DFT results

[DFT-r2SCAN] LaHf2F11 in Ibam, at 300 K: frequency at 50% cumulative lattice thermal conductivity for 100 nm grains = 65 cm⁻¹, frequency at 90% cumulative lattice thermal conductivity for 100 nm grains = 264 cm⁻¹
[DFT-r2SCAN] LaBiO2Se in P2_1/m, T = 600 K: third-order force as a percentage of the second-order force for classical thermal displacements = 23, percentage share of four-phonon interactions in the scattering of heat-conducting phonons = 15, percentage contribution of tunneling to thermal conductivity = 21